DFT results

## PdNiYb2Sb2 (space group P-4m2, No. 115), on the lattice of Yb2PdPtSb2
PBEsol results
spin polarisation in the vicinity of the Fermi level: -62.40 %
maximum local spin moment: 0.247 μB
Poisson's ratio (Hill): 0.282
speed of sound (longitudinal, polycrystalline): 3.463 km s⁻¹
transverse wave speed cT in a polycrystalline solid: 1.908 km s⁻¹
θD from elastic constants: 222.4 K

## rock salt CrC, -2% biaxial strain in the (001) plane
PBEsol results
remark: doubtful
spin polarisation in the vicinity of the Fermi level: 28.07 %
maximum local spin moment: 0.488 μB

## WMoRb2Cl12 (space group R-3m, No. 166)
PBEsol results
spin polarisation in the vicinity of the Fermi level: 66.58 %
maximum local spin moment: 1.088 μB

## Co2Ga2Se5 (space group P-3m1), on the lattice of Mn2Ga2Se5
HSE06 results
remark: doubtful
spin polarisation in the vicinity of the Fermi level: 100 %

## GaMnNb (space group P63/mmc, No. 194)
HSE06 results
remark: doubtful
spin polarisation in the vicinity of the Fermi level: 4.25 %

## Fe4EuCaSi4 (space group Cmmm, No. 65), -3% biaxial strain in the (010) plane
SCAN+rVV10 results
spin polarisation in the vicinity of the Fermi level: -13.39 %
maximum local spin moment: 6.498 μB

## AlIn4CuO8 (space group F-43m, No. 216)
BEEF-vdW results
remark: doubtful: the average over energy may be far from the value at the Fermi level itself, and can even change the other way
spin polarisation in the vicinity of the Fermi level: -22.99 %

## AgNiF4 (space group Cmmm, No. 65)
r2SCAN results
spin polarisation in the vicinity of the Fermi level: 91.13 %
maximum local spin moment: 1.430 μB

## Cd3V (space group Pm-3m, No. 221), -1.5% uniaxial strain along [110]
PBEsol results
remark: not the ground state
spin polarisation in the vicinity of the Fermi level: 28.35 %

## Au5Co (space group Cmmm, No. 65), on the lattice of CoPt5
PBEsol results
spin polarisation in the vicinity of the Fermi level: -67.46 %
maximum local spin moment: 1.441 μB
MAE (positive for easy axis): -0.132 meV atom⁻¹
magnetocrystalline anisotropy energy per unit volume (positive values favor an easy axis): -1.472 MJ/m³
element-resolved orbital moment for the most magnetic element: 0.038 μB

## PrNi5 (space group P6/mmm), +2.4% biaxial strain in the (0001) plane
PBEsol results
remark: doubtful
spin polarisation in the vicinity of the Fermi level: 81.67 %
maximum local spin moment: 1.750 μB
strain energy Es: -32.87 meV atom⁻¹

## AlZn7Eu2 (space group P-4m2, No. 115), +2% uniaxial strain along [110]
HSE06 results
spin polarisation in the vicinity of the Fermi level: -2.23 %
maximum local spin moment: 6.998 μB
stress along the uniaxial loading direction (positive for tension): 0.868 GPa